crystal & symmetry & method & remark & result \\
\hline
FeGaRh2 & I4/mmm & r²SCAN & - & volume per atom 13.4 A^3/atom \\
AlLuPt & Pnma & PBE & - & ρ_calc 11.52 g/cm3; ΔE vs. competing phases -80 meV per atom; cohesive energy (E_coh) 5.53 eV/atom; total DOS at the Fermi energy 0.43 per eV per atom \\
Li2Pd2PtS4 & C2/m & r²SCAN+rVV10 & - & total magnetic moment per atom 0.00 Bohr magnetons per atom \\
O12P3V2 & C2 & r²SCAN+U & the magnetic order is undecided & total magnetic moment per atom 0.06 Bohr magnetons per atom \\